Computed values

Pd5AgP (P4/mmm), indium at the silver position, 1 in 4; hybrid DFT (HSE06); density of states within about 0.4 eV of the Fermi level: 0.312 states/eV per atom
Zn2Cr3AlSe8 (R-3m); DFT (r2SCAN); hole mass (harmonic mean over directions): 0.431 m_e; largest spin moment on one atom: 3.119 μB